tetragonal La2ScAlO6 (I4/m) | DFT (PBEsol) | directional harmonic mean hole mass ⟨1/mh*⟩⁻¹: 1.019 m₀ | median ħω of optical transitions: 8.197 eV
C5H4N2O3Se2 (P-1) | rVV10 (remark: doubtful) | directional harmonic mean hole mass ⟨1/mh*⟩⁻¹: 2.358 m₀
15R-ZnS (R3m), +4.5% biaxial strain in the (0001) plane, other dimensions held | DFT (PBEsol) | directional harmonic mean hole mass ⟨1/mh*⟩⁻¹: 0.371 m₀ | strain energy: 39.88 meV atom⁻¹ | average of the two in-plane principal stresses (tension taken as positive): 6.917 GPa [measured: unstrained ZnS (wurtzite, P63mc): hole mass = 0.6 m_e]
SrO2 (I4/mmm), at 12 GPa | DFT-LDA | directional harmonic mean hole mass ⟨1/mh*⟩⁻¹: 2.158 m₀
orthorhombic CuS2TaO7 (Cmcm) | rev-vdW-DF2 | directional harmonic mean hole mass ⟨1/mh*⟩⁻¹: 5.515 m₀ | median ħω of optical transitions: 6.468 eV
K2CuC2O6 (Fdd2), at 6 GPa | DFT (PBEsol) (remark: doubtful: the result may have an error that comes from the set-up or the analysis) | directional harmonic mean hole mass ⟨1/mh*⟩⁻¹: 5.050 m₀
trigonal NaLiZrF6 (P312) | OFR2 (remark: doubtful) | directional harmonic mean hole mass ⟨1/mh*⟩⁻¹: 6.721 m₀
C15H30InN3O3S3 (P-1), at 1.5 GPa | r²SCAN+D3(BJ) (remark: doubtful) | directional harmonic mean hole mass ⟨1/mh*⟩⁻¹: 5.250 m₀
monoclinic silica (Cc), +1.5% biaxial strain parallel to (001) | SCAN+rVV10 (remark: doubtful) | directional harmonic mean hole mass ⟨1/mh*⟩⁻¹: 2.430 m₀
monoclinic CsO2I (C2/c) | DFT (PBEsol) | directional harmonic mean hole mass ⟨1/mh*⟩⁻¹: 1.661 m₀ | median ħω of optical transitions: 6.715 eV
monoclinic ordered Cd0.8Hg0.2S0.2Te0.8 (Cm) | SOGGA11 | directional harmonic mean hole mass ⟨1/mh*⟩⁻¹: 0.303 m₀
orthorhombic CAuClSe (Cmcm), -1.5% biaxial strain parallel to (010), zero out-of-plane strain | rVV10 | directional harmonic mean hole mass ⟨1/mh*⟩⁻¹: 1.046 m₀ | strain energy: 0.855 meV atom⁻¹ | average of the two in-plane principal stresses (tension taken as positive): -0.367 GPa
rhombohedral MgBeMn2Te4 (R3m) | HSE12s (remark: not the ground state) | directional harmonic mean hole mass ⟨1/mh*⟩⁻¹: 0.367 m₀ | highest spin moment of any atom: 4.740 μB
rhombohedral K5AgAs2 (R-3m) | HSE06 hybrid DFT (remark: doubtful) | directional harmonic mean hole mass ⟨1/mh*⟩⁻¹: 1.185 m₀
tetragonal CaWS4 (I4_1/a) | mBJ | directional harmonic mean hole mass ⟨1/mh*⟩⁻¹: 1.470 m₀
triclinic nitrogen dioxide (P-1), under 1.5 GPa pressure | r²SCAN+D3(BJ) (remark: doubtful) | directional harmonic mean hole mass ⟨1/mh*⟩⁻¹: 1.205 m₀
Rb3Nb2S11 (C2/c), on the lattice of K3Nb2S11 | DFT-LDA (remark: doubtful) | directional harmonic mean hole mass ⟨1/mh*⟩⁻¹: 5.731 m₀
tetragonal BaRuO4 (I4_1/amd) | DFT (PBEsol) (remark: doubtful) | directional harmonic mean hole mass ⟨1/mh*⟩⁻¹: 4.574 m₀
orthorhombic ScHfNO2 (I2_12_12_1), +1% biaxial strain parallel to (001) | r2SCAN meta-GGA | directional harmonic mean hole mass ⟨1/mh*⟩⁻¹: 0.960 m₀ | strain energy: 3.062 meV atom⁻¹ | average of the two in-plane principal stresses (tension taken as positive): 4.240 GPa
Ca3Mg2Cu2As4 (P-3m1) | optB88-vdW | directional harmonic mean hole mass ⟨1/mh*⟩⁻¹: 0.109 m₀
C4Br2F6Te (C2/c), at 6 GPa | vdW-DF2 | directional harmonic mean hole mass ⟨1/mh*⟩⁻¹: 1.474 m₀
tetragonal Sn2ZrPbO6 (P4mm), under 7.5 GPa pressure | DFT (PBEsol) (remark: doubtful) | directional harmonic mean hole mass ⟨1/mh*⟩⁻¹: 0.656 m₀
cubic Li4HF3 (Pm-3m), +0.75% strain applied along the [111] axis | r2SCAN meta-GGA (remark: doubtful: the differences between the cells may be largely numerical noise or rounding) | directional harmonic mean hole mass ⟨1/mh*⟩⁻¹: 2.101 m₀
monoclinic C16H6Cl2N4 (P2_1/c), under 2 GPa pressure | DFT-LDA | directional harmonic mean hole mass ⟨1/mh*⟩⁻¹: 1.679 m₀
monoclinic CsAlSe3 (Cc) | r2SCAN meta-GGA | directional harmonic mean hole mass ⟨1/mh*⟩⁻¹: 1.530 m₀
monoclinic Rb2TeBr2Cl2I2 (C2/m), -3% strain applied along the [010] axis | r2SCAN meta-GGA | directional harmonic mean hole mass ⟨1/mh*⟩⁻¹: 1.153 m₀ | strain energy: 1.256 meV atom⁻¹ | uniaxial stress (tension positive): -0.325 GPa
cubic LaAlF6 (Fm-3m), -1% strain applied along the [110] axis | rSCAN (remark: doubtful) | directional harmonic mean hole mass ⟨1/mh*⟩⁻¹: 5.740 m₀
monoclinic Al2B4SbPAs4 (Cm) | HLE16 | directional harmonic mean hole mass ⟨1/mh*⟩⁻¹: 0.282 m₀
trigonal Sc3Cu3SeS5 (P31m) | r²SCAN+D3(BJ) | directional harmonic mean hole mass ⟨1/mh*⟩⁻¹: 0.675 m₀
orthorhombic K4F3Br (Pmmm) | DFT-LDA (remark: doubtful) | directional harmonic mean hole mass ⟨1/mh*⟩⁻¹: 1.437 m₀
InAl2GaP3Sb (Ima2) | r2SCAN meta-GGA | directional harmonic mean hole mass ⟨1/mh*⟩⁻¹: 0.243 m₀ | energy relative to the Pm ordering: -5.399 meV atom⁻¹
Cs2PtTe2 (Immm) | vdW-DF | directional harmonic mean hole mass ⟨1/mh*⟩⁻¹: 0.907 m₀